DFT results

According to DFT-PBEsol, a (100)-oriented surface of VGeSb (space group P4/nmm, No. 129) (3.6 Å thick) has a work function of 4.39 eV.
At the DFT-r2SCAN level, a (001)-oriented surface of Sc6Ru5Co (space group Immm, No. 71) (20.0 Å thick) shows a work function of 4.14 eV.